Simulation summary

Formula  Symmetry  System  Functional  Remark  Result
FSbSe₂  P4₂/mmc, tetragonal  -  SevenNet-0 (machine-learned potential)  -  min. optical phonon freq. at Γ (imag. as negative) -306.4 1/cm
ordered Ga₀.₅Al₀.₅N  Cm, monoclinic  [010] axis strained by +1%, remaining dimensions unchanged  DFT (PBEsol)  -  mean nearest-neighbour distance 1.910 Å; shortest Ga–X distance (X in the first shell) 1.942 Å; longest center-to-vertex distance in the Ga coordination polyhedron 1.967 Å
Cr₂O₆RbY  P4/mmm, tetragonal  uniaxial strain ∥ [100]: -2.4%  RPBE  doubtful: it includes the strain energy of another functional's geometry  strain energy 7.116 meV per atom
ordered Ni₃Ge₀.₅Si₀.₅  P4/mmm, tetragonal  -2.4% isotropic strain within the (001) plane  DFT (PBEsol)  -  relative change in the (001) interplanar spacing 2.487 %